orthorhombic IrRhO4 (space group Cmmm, No. 65) by r2SCAN → D(E) averaged from about 0.4 eV below to about 0.4 eV above E_F 0.499 states/eV per atom
trigonal Hf2S2SeTe (space group P3m1, No. 156), substitutional Sc on the Hf site (3-fold site), Sc doping level: 25% by rVV10 (remark: doubtful: the average over energy may be far from the value at the Fermi level itself, and can even change the other way) → D(E) averaged from about 0.4 eV below to about 0.4 eV above E_F 0.177 states/eV per atom